{"formula": "PbCdS2", "sg": "P3m1", "case": "under an applied pressure of 2 GPa", "xc": "WC", "calculated direct gap E_g,dir [eV]": 1.701}
{"formula": "AlBiTe", "sg": "Pnma", "xc": "M06-2X", "calculated direct gap E_g,dir [eV]": 3.366}
{"formula": "hexaiododisilane", "sg": "R-3", "xc": "TASK", "calculated direct gap E_g,dir [eV]": 4.251}
{"formula": "Mg4Sn3S7", "sg": "Imm2", "case": "under an applied pressure of 1 GPa", "xc": "HSE06", "calculated direct gap E_g,dir [eV]": 1.077}
{"formula": "C2H9N4O4Bi", "sg": "Cc", "xc": "rVV10", "calculated direct gap E_g,dir [eV]": 3.304}
{"formula": "Zn3Se2Te", "sg": "I-4m2", "case": "uniaxial strain ε = +3% along [100]", "xc": "PBE0-1/3", "calculated direct gap E_g,dir [eV]": 3.096, "median of the optical transition energies [eV]": 7.152}
{"formula": "Hf4TiS5Se5", "sg": "P3m1", "xc": "r²SCANh", "remark": "doubtful: the run may have ended in a false, metastable or unconverged electronic or spin state", "calculated direct gap E_g,dir [eV]": 0.574}
{"formula": "zinc molybdate", "sg": "C2/c", "xc": "HISS", "calculated direct gap E_g,dir [eV]": 4.935, "harmonic mean of the directional hole effective masses [m_e]": 1.421, "measured": "ZnMoO4 (wolframite, P2/c): band gap = 3.22 eV"}
{"formula": "SnPtSe4", "sg": "C2/m", "xc": "M05-2X", "calculated direct gap E_g,dir [eV]": 3.649}
{"formula": "C7H4Br2Se", "sg": "P21/m", "xc": "DD-RSH-CAM", "calculated direct gap E_g,dir [eV]": 2.595}
{"formula": "C21H12OTe2", "sg": "P2/c", "xc": "PBEsol+D3", "remark": "doubtful: the cells may differ in a second way, such as a distortion that only some of them made, so their differences needn't come from the stated change", "calculated direct gap E_g,dir [eV]": 0.746}
{"formula": "C3H3IN2O3", "sg": "P21/m", "xc": "LDA", "calculated direct gap E_g,dir [eV]": 2.918}